{"formula": "vacuum-separated Hf0.5Zr0.5O2 (001) slab containing 6 cation planes and constructed from the antipolar orthorhombic structure (space group Pbca)", "case": "uncapped, strained +1.5% along both in-plane axes, Hf and Zr each occupying every other cation plane, face indexed on a 10.0 × 5.2 × 5.1 Å lattice", "xc": "r²SCAN+rVV10", "remark": "not checked against measurements", "average bond length d_avg of surface O coordinated to 2 metal atoms [Å]": 1.97, "Bader partial charge averaged over surface oxygen atoms bridging 2 cations [e]": -1.23, "average bond length d_avg of surface O coordinated to 3 metal atoms [Å]": 2.14, "Bader partial charge averaged over surface oxygen atoms bridging 3 cations [e]": -1.34, "average bond length d_avg of surface O coordinated to 4 metal atoms [Å]": 2.25, "Bader partial charge averaged over surface oxygen atoms bridging 4 cations [e]": -1.39}
{"formula": "free-standing (110) slab of tetragonal (P42/nmc) ZrO2 with 6 cation layers", "case": "hkl for a 3.6 × 3.6 × 5.2 Å cell, adsorbate-free, in-plane cell optimized, areas quoted as cleaved", "xc": "r²SCAN+rVV10", "remark": "not checked against measurements", "average bond length d_avg of surface O coordinated to 2 metal atoms [Å]": 2.03, "Bader partial charge averaged over surface oxygen atoms bridging 2 cations [e]": -1.27, "average bond length d_avg of surface O coordinated to 4 metal atoms [Å]": 2.24, "Bader partial charge averaged over surface oxygen atoms bridging 4 cations [e]": -1.34}